Calculated properties

Pd2AgGa (P4/mmm)
functional: r2SCAN meta-GGA
magnetization M: 0.00 μB/atom